{"compound": "single C atom on pristine freestanding graphene", "method": "HSE06-D3(BJ) on r²SCAN+rVV10 geometries", "remark": "r2SCAN+rVV10 missed the one such barrier measured; bonds of the sheet break open; changing places with one of the sheet's atoms may be far easier; changing places with one of the sheet's atoms is probably far easier; partly strain, at r2SCAN+rVV10's lattice constant", "E(TS) − E(sheet) − E(free atom) for passage through the sheet [eV]": 2.01}
{"compound": "single carbon atom on a perfect, unsupported monolayer of hexagonal BN", "method": "HSE06-D3(BJ) on r²SCAN+rVV10 geometries", "remark": "r2SCAN+rVV10 missed the one such barrier measured; bonds of the sheet break open; partly strain, at r2SCAN+rVV10's lattice constant", "E(TS) − E(sheet) − E(free atom) for passage through the sheet [eV]": 0.95}
{"compound": "individual Ga atom on a free-standing 1H-MoTe₂ membrane with a single-atom Mo vacancy", "method": "rev-vdW-DF2 on r²SCAN+rVV10 geometries", "remark": "the same calculation in r2SCAN+rVV10 missed its lab check; the highest hop lies on one face, not in the crossing", "saddle-point energy for passing through, measured from the free-atom limit [eV]": -1.90, "energy at the through-sheet saddle point with respect to an adatom on the defect-free sheet [eV]": -0.66}
{"compound": "one Sc atom on free-standing monolayer GaSe with one Se vacancy in the upper face", "method": "HSE06+rVV10 on r²SCAN+rVV10 geometries", "remark": "the same calculation in r2SCAN+rVV10 missed its lab check; may not be converged", "saddle-point energy for passing through, measured from the free-atom limit [eV]": -2.76, "energy at the through-sheet saddle point with respect to an adatom on the defect-free sheet [eV]": -0.57}
{"compound": "single B atom on a pristine freestanding 1H-WS₂ monolayer", "method": "HSE06-D3(BJ) on r²SCAN+rVV10 geometries", "remark": "r2SCAN+rVV10 missed the one such barrier measured; bonds of the sheet break open; partly strain, at r2SCAN+rVV10's lattice constant", "E(TS) − E(sheet) − E(free atom) for passage through the sheet [eV]": -1.82}